Calculated properties

PBE0-D3(BJ)/SMD//B3LYP-D4 predicts that the aqueous cleavage of the Si-N bond of Si(NHSiH3)2F-NHSiH3 (a cluster model of silicon nitride) by water (helped by H2SO4) (3 further explicit waters, etchant at 1 mol/L, its parts already together, associative path) (remark: this method missed its lab check; another of the molecules may react from a side branch more easily; ωB97M-V's Si-N barriers are far below those from measured etch rates) has an overall free-energy barrier ΔG‡ (25 °C, largest climb from the reactants or any earlier minimum, even an off-pathway one) of 38.3 kJ/mol and a log10 of the per-bond transition state theory rate in s⁻¹ at 25 °C with 1 M preformed etchant complex of 6.1.
ωB97M-V/C-PCM//B3LYP-D4 predicts that the aqueous oxidation of the Si-H bond of Si(SiH3)3-H (a cluster model of silicon) by H2O2 (3 further explicit waters, etchant at 1 mol/L, an alternative to the lowest path found, multistep oxidation) (remark: this method missed its lab check) has an activation free energy at 25 °C (largest rise from the reactants or any earlier minimum) of 154.8 kJ/mol.
LC-ωPBE-D3(BJ)/SMD//B3LYP-D4 gives the aqueous cleavage of the Si-O bond of Si(NH2)2(OH)-OSiH3 (a cluster model of silicon oxynitride) by HO2⁻ (keeping its O-O bond) (3 added explicit waters, c(etchant) = 1 mol/L, along the associative path) (remark: this method missed its lab check; probably overstates the barrier, as another protonated group would leave first) an overall free-energy barrier ΔG‡ (25 °C, largest climb from the reactants or any earlier minimum, even an off-pathway one) of 62.0 kJ/mol and a log10 of the per-bond transition state theory rate in s⁻¹ at 25 °C in 1 M etchant of 1.9.
PBE0-D3(BJ)/SMD//B3LYP-D4 predicts that the HF2⁻ + NH4⁺ cleavage of SiF3-H at its Si-H bond in water (with 3 extra water molecules treated explicitly, 1 mol L⁻¹ preassembled etchant, via an associative pathway) (remark: this method missed its lab check; rough, as its top isn't a saddle) has an activation free energy at 25 °C (largest rise from the reactants or any earlier minimum) of 33.8 kJ/mol and a log10 of the per-bond transition state theory rate in s⁻¹ at 25 °C with 1 M preformed etchant complex of 6.9.
ωB97M-V/SMD//B3LYP-D4 predicts that the aqueous cleavage of the Si-O bond of Si(SiH3)3-OH (a cluster model of silicon) by acid hydrolysis with H3O⁺ (explicit solvation by 3 further H2O, 1 mol dm⁻³ etchant, direct mechanism involving no adduct, as an alternative to the lowest route found) (remark: this method missed its lab check; probably too high, as the hydronium must stay beside the bond) has an activation free energy at 25 °C (largest rise from the reactants or any earlier minimum) of 74.6 kJ/mol.
r²SCAN-D4/SMD//B3LYP-D4 gives the aqueous cleavage of the Ge-O bond of Ge(OH)F2-OSiH3 (a cluster model of SiGe's oxide) by HCl (3 further explicit waters, etchant at 1 mol/L, its parts already together, associative path) (remark: this method missed its lab check; another path, with a much lower barrier, may be taken instead) an activation free energy at 25 °C (largest rise from the reactants or any earlier minimum) of 34.3 kJ/mol and a log10 of the per-bond transition state theory rate in s⁻¹ at 25 °C with 1 M preformed etchant complex of 6.8.
ωB97M-V/SMD//B3LYP-D4 predicts that Si-O bond cleavage of the [SiF3-OAl(OH)3]⁻ cluster (model of Al silicate) by HF (aq) (associative alternative to the lowest reaction path identified, at 1 M etchant with 3 more explicit waters) (remark: this method missed its lab check; the metal has fewer neighbors than in many solids, so may react far more easily than its film; the metal may hold too few waters; forms with a further bridge, which can be much lower, were left out) has an activation free energy at 25 °C (largest rise from the reactants or any earlier minimum) of 35.0 kJ/mol.
DLPNO-CCSD(T)/CBS//B3LYP-D4 plus ωB97M-V/SMD solvation predicts that HF-mediated Si–N bond scission in the SiCN model cluster SiF3-N(CH3)SiH3 in water (3 added explicit waters, c(etchant) = 1 mol/L, along the associative path) (remark: this method missed its lab check; ωB97M-V's Si-N barriers are far below those from measured etch rates) has an activation free energy at 25 °C (largest rise from the reactants or any earlier minimum) of 52.8 kJ/mol and a log10 of the per-bond transition state theory rate in s⁻¹ at 25 °C in 1 M etchant of 3.5.
PBE0-D3(BJ)/SMD//B3LYP-D4 predicts that Ge–Si oxidation by H2O2(aq) in SiGe modeled as the GeH2F-SiH3 cluster (alternative path (not the lowest found) via multi-step oxidation, 3 extra explicit waters, 1 M etchant) (remark: this method missed its lab check; ωB97M-V's barriers for Ge and SiGe are far above those from measured etch rates) has an activation free energy at 25 °C (largest rise from the reactants or any earlier minimum) of 109.7 kJ/mol.
r²SCAN-D4/SMD//B3LYP-D4 predicts that the Nb–N bond-breaking reaction of NbO(OH)2-NHNbO(OH)2 (a cluster representing an oxidized niobium nitride surface) with F⁻ in water (3 additional explicit waters, etchant concentration 1 mol/L, via initial coordination of the entering group to the metal) (remark: this method missed its lab check; the metal has fewer neighbors than in many solids, so may react far more easily than its film; the metal may hold too few waters; ωB97M-V's barriers on metals are below measured ones; forms with a further bridge, which can be much lower, were left out) has an activation free energy at 25 °C (largest rise from the reactants or any earlier minimum) of 26.5 kJ/mol and a log10 of the per-bond transition state theory rate in s⁻¹ at 25 °C in 1 M etchant of 8.2.
ωB97M-V/SMD//B3LYP-D4 gives the oxidative attack of HO2⁻ on the Si-C bond of Si(OSiH3)2(OH)-CH3 (a low-k organosilicate cluster model) in aqueous solution (microsolvated by 3 additional H2O, c(etchant) = 1 mol/L, oxidation in multiple steps) (remark: this method missed its lab check; probably too high, as this functional overestimates saddles with a long O-O bond) an activation free energy at 25 °C (largest rise from the reactants or any earlier minimum) of 131.2 kJ/mol, a log10 of the per-bond transition state theory rate in s⁻¹ at 25 °C in 1 M etchant of -10.2 and a log10 of the bimolecular Eyring rate constant per bond (L mol⁻¹ s⁻¹, 25 °C, dilute limit) of -9.0.
LC-ωPBE-D3(BJ)/SMD//B3LYP-D4 gives Si–Si acid hydrolysis of SiH(SiH3)F-SiH3 (silicon cluster model, aqueous, with H3O⁺) (3 added explicit waters, c(etchant) = 1 mol/L, along the associative path) (remark: this method missed its lab check; probably too high, as the hydronium must stay beside the bond) an activation free energy at 25 °C (largest rise from the reactants or any earlier minimum) of 167.7 kJ/mol and a log10 of the per-bond transition state theory rate in s⁻¹ at 25 °C in 1 M etchant of -16.6.
ωB97M-V/C-PCM//B3LYP-D4 gives wet-chemical oxidation of the Ge–Ge bond in the germanium model Ge(OH)F2-GeH3 with aqueous H2O2 as the oxidant (microsolvated by 3 additional H2O, c(etchant) = 1 mol/L, oxidation in multiple steps) (remark: this method missed its lab check; B3LYP-D4 and ωB97M-V disagree, so the saddle may be misplaced; a lower path may exist; ωB97M-V's barriers for Ge and SiGe are far above those from measured etch rates) an activation free energy at 25 °C (largest rise from the reactants or any earlier minimum) of 106.1 kJ/mol and a log10 of the per-bond transition state theory rate in s⁻¹ at 25 °C in 1 M etchant of -5.8.
PBE0-D3(BJ)/SMD//B3LYP-D4 predicts that Ge-Si bond oxidation by H2O2 + HF in water (SiGe, cluster model Ge(SiH3)3-SiH3) (3 extra explicit H2O, preassociated etchant at 1 mol/L, multistep oxidation) (remark: this method missed its lab check; ωB97M-V's barriers for Ge and SiGe are far above those from measured etch rates) has an activation free energy at 25 °C (largest rise from the reactants or any earlier minimum) of 105.9 kJ/mol and a log10 of the per-bond transition state theory rate in s⁻¹ at 25 °C with 1 M preformed etchant complex of -5.8.
ωB97M-V/C-PCM//B3LYP-D4 gives the aqueous reaction of HF with Si(NHSiH3)(NH2)2–NH2 (a molecular model of silicon nitride) to cleave the Si–N linkage (3 added explicit waters, c(etchant) = 1 mol/L, along the associative path) (remark: this method missed its lab check; ωB97M-V's Si-N barriers are far below those from measured etch rates) an overall free-energy barrier ΔG‡ (25 °C, largest climb from the reactants or any earlier minimum, even an off-pathway one) of 21.6 kJ/mol.
ωB97M-V/C-PCM//B3LYP-D4 gives NH2O⁻ attack on a GeH(SiH3)(OH)-SiH3 cluster representing SiGe with Ge–Si bond rupture in aqueous medium (with 3 extra water molecules treated explicitly, 1 mol L⁻¹ etchant, direct pathway involving no adduct) (remark: this method missed its lab check; ωB97M-V's barriers for Ge and SiGe are far above those from measured etch rates) an activation free energy at 25 °C (largest rise from the reactants or any earlier minimum) of 79.6 kJ/mol and a log10 of the per-bond transition state theory rate in s⁻¹ at 25 °C in 1 M etchant of -1.1.
ωB97M-V/SMD//B3LYP-D4 predicts that aqueous-phase rupture of the Si–O linkage by H2O in titanium silicate modeled as the cluster SiF3-OTi(OH)3 (microsolvated by 3 additional waters, in pure water, associative channel) (remark: this method missed its lab check; the vibrations don't confirm a saddle; the metal has fewer neighbors than in many solids, so may react far more easily than its film; the metal may hold too few waters; forms with a further bridge, which can be much lower, were left out) has an activation free energy at 25 °C (largest rise from the reactants or any earlier minimum) of 51.1 kJ/mol and a log10 of the Eyring rate constant per bond (s⁻¹) in pure water at 25 °C of 3.8.
ωB97M-V/SMD//B3LYP-D4 gives the aqueous cleavage of the Si-H bond of SiH2(NH2)-H (a cluster model of hydrogen-rich nitride or polysilazane) by HF (3 added explicit waters, c(etchant) = 1 mol/L, along the associative path) (remark: this method missed its lab check; probably overstates the barrier, as another protonated group would leave first) an activation free energy at 25 °C (largest rise from the reactants or any earlier minimum) of 102.8 kJ/mol, a log10 of the per-bond transition state theory rate in s⁻¹ at 25 °C in 1 M etchant of -5.2 and a log10 of the bimolecular Eyring rate constant per bond (L mol⁻¹ s⁻¹, 25 °C, dilute limit) of 3.2.
LC-ωPBE-D3(BJ)/SMD//B3LYP-D4 predicts that the aqueous cleavage of the In-As bond of In(OH)2(H2O)-AsH2 (a cluster model of InAs) by HF (4 further explicit waters, etchant at 1 mol/L, a path on which the metal first binds the new group) (remark: this method missed its lab check; the metal has fewer neighbors than in many solids, so may react far more easily than its film; the metal may hold too few waters; ωB97M-V's barriers on metals are below measured ones) has an overall free-energy barrier ΔG‡ (25 °C, largest climb from the reactants or any earlier minimum, even an off-pathway one) of 86.4 kJ/mol and a log10 of the per-bond transition state theory rate in s⁻¹ at 25 °C in 1 M etchant of -2.4.
PBE0-D3(BJ)/SMD//B3LYP-D4 predicts that Si-H bond oxidation by H2O2 together with HF in water, with the Si(OSiH3)2(SiH3)-H cluster representing silicon's native oxide (3 extra explicit H2O, preassociated etchant at 1 mol/L, multistep oxidation) (remark: this method missed its lab check) has an activation free energy at 25 °C (largest rise from the reactants or any earlier minimum) of 111.7 kJ/mol and a log10 of the per-bond transition state theory rate in s⁻¹ at 25 °C with 1 M preformed etchant complex of -6.8.
ωB97M-V/C-PCM//B3LYP-D4 gives the aqueous oxidation of the Si-As bond of SiH2(OH)-AsH2 (a cluster model of arsenic-doped silicon) by peracetic acid with HF (3 extra explicit H2O, preassociated etchant at 1 mol/L, multistep oxidation) (remark: this method missed its lab check) an activation free energy at 25 °C (largest rise from the reactants or any earlier minimum) of 87.2 kJ/mol and a log10 of the per-bond transition state theory rate in s⁻¹ at 25 °C with 1 M preformed etchant complex of -2.5.
ωB97M-V/C-PCM//B3LYP-D4 predicts that H3PO4-mediated Al–N bond scission in the AlN model cluster Al(OH)2(H2O)-NHAl(OH)2(H2O) in water (3 additional explicit waters, etchant concentration 1 mol/L, via initial coordination of the entering group to the metal) (remark: this method missed its lab check; the metal has fewer neighbors than in many solids, so may react far more easily than its film; the metal may hold too few waters; ωB97M-V's barriers on metals are below measured ones; forms with a further bridge, which can be much lower, were left out) has an activation free energy at 25 °C (largest rise from the reactants or any earlier minimum) of 60.0 kJ/mol and a log10 of the per-bond transition state theory rate in s⁻¹ at 25 °C in 1 M etchant of 2.3.
PBE0-D3(BJ)/SMD//B3LYP-D4 predicts that aqueous Si-O hydrolysis of low-k OSG (cluster model Si(CH3)2F-OSiH3) (pure water, 3 explicit water molecules added, associative alternative to the lowest pathway identified) (remark: this method missed its lab check) has an activation free energy at 25 °C (largest rise from the reactants or any earlier minimum) of 103.0 kJ/mol.
PBE0-D3(BJ)/SMD//B3LYP-D4 predicts that the cleavage of the Y-O bond in Y(OH)2(H2O)-OSi(OH)3 (a model cluster for Y silicate) by aqueous HF (3 additional explicit waters, etchant concentration 1 mol/L, via initial coordination of the entering group to the metal) (remark: this method missed its lab check; the metal has fewer neighbors than in many solids, so may react far more easily than its film; the metal may hold too few waters; ωB97M-V's barriers on metals are below measured ones; forms with a further bridge, which can be much lower, were left out) has an activation free energy at 25 °C (largest rise from the reactants or any earlier minimum) of 33.0 kJ/mol and a log10 of the per-bond transition state theory rate in s⁻¹ at 25 °C in 1 M etchant of 7.0.
r²SCAN-D4/SMD//B3LYP-D4 predicts that aqueous V-O scission with F⁻ as the etching species (VO(OH)2-OVO(OH)2 cluster for V2O5) (microsolvated by 3 additional H2O, etchant at 1 M, associative route (new group binds the metal first), not the lowest identified) (remark: this method missed its lab check; a structure keeps a stray imaginary mode; the metal has fewer neighbors than in many solids, so may react far more easily than its film; the metal may hold too few waters; ωB97M-V's barriers on metals are below measured ones; forms with a further bridge, which can be much lower, were left out) has an activation free energy at 25 °C (largest rise from the reactants or any earlier minimum) of 46.9 kJ/mol.
LC-ωPBE-D3(BJ)/SMD//B3LYP-D4 predicts that In-P bond breaking by H2O in the water-solvated In(OH)2(H2O)-PH2 cluster model of InP (no further explicit waters, etchant at 1 mol/L, hydrolysis) (remark: this method missed its lab check; the metal has fewer neighbors than in many solids, so may react far more easily than its film; the metal may hold too few waters; ωB97M-V's barriers on metals are below measured ones) has an activation free energy at 25 °C (largest rise from the reactants or any earlier minimum) of 94.0 kJ/mol and a log10 of the Eyring rate constant per bond (s⁻¹) in pure water at 25 °C of -3.7.
ωB97M-V/SMD//B3LYP-D4 predicts that the aqueous oxidation of the Si-B bond of SiH2(OH)-BH3⁻ (a cluster model of boron-doped silicon) by ClO⁻ (microsolvated by 3 additional waters, 1 mol/L etchant, concerted oxidation) (remark: this method missed its lab check; continuum solvation is poor at so high a charge; only the oxidant's O transfer was searched, and its Cl transfer may be much faster) has an activation free energy at 25 °C (largest rise from the reactants or any earlier minimum) of 82.5 kJ/mol, a log10 of the per-bond transition state theory rate in s⁻¹ at 25 °C in 1 M etchant of -1.7 and a log10 of the bimolecular Eyring rate constant per bond (L mol⁻¹ s⁻¹, 25 °C, dilute limit) of -1.7.
ωB97M-V/SMD//B3LYP-D4 predicts that oxidation of the Ge-Ge bond of cluster-model germanium, GeH(GeH3)(OH)-GeH3, by H2O2 with added NH3 in water (3 more H2O in the explicit shell, preassociated etchant at 1 mol/L, alternative to the lowest route, oxidation via several elementary steps) (remark: this method missed its lab check; ωB97M-V's barriers for Ge and SiGe are far above those from measured etch rates) has an activation free energy at 25 °C (largest rise from the reactants or any earlier minimum) of 118.6 kJ/mol.
ωB97M-V/C-PCM//B3LYP-D4 predicts that the aqueous cleavage of the Si-O bond of Si(OH)-O at a corner of the cube Si8O12, whose other corners bear H (a cluster model of SiO2) by HF2⁻ (3 further explicit waters, etchant at 1 mol/L, associative path) (remark: this method missed its lab check) has an activation free energy at 25 °C (largest rise from the reactants or any earlier minimum) of 54.9 kJ/mol.
ωB97M-V/C-PCM//B3LYP-D4 predicts that the aqueous-phase oxidation of SiH2(OH)-GeH3 (a cluster representing SiGe) at the Si-Ge bond by the ClO⁻ ion (alternative path (not the lowest found) via multi-step oxidation, 3 extra explicit waters, 1 M etchant) (remark: this method missed its lab check; only the oxidant's O transfer was searched, and its Cl transfer may be much faster; ωB97M-V's barriers for Ge and SiGe are far above those from measured etch rates) has an activation free energy at 25 °C (largest rise from the reactants or any earlier minimum) of 33.9 kJ/mol.
r²SCAN-D4/SMD//B3LYP-D4 gives the aqueous cleavage of the Si-O bond of Si-OH at a corner of the cage Si4O6, whose other corners bear H (a cluster model of SiO2) by HF2⁻ (associative alternative to the lowest reaction path identified, at 1 M etchant with 3 more explicit waters) (remark: this method missed its lab check) an activation free energy at 25 °C (largest rise from the reactants or any earlier minimum) of 29.6 kJ/mol.
r²SCAN-D4/SMD//B3LYP-D4 gives B–O bond scission by H3PO4(aq) in the B(OH)2-OSi(OH)3 cluster model of borosilicate glass (associative alternative to the lowest reaction path identified, at 1 M etchant with 6 more explicit waters) (remark: this method missed its lab check) an activation free energy at 25 °C (largest rise from the reactants or any earlier minimum) of 56.3 kJ/mol.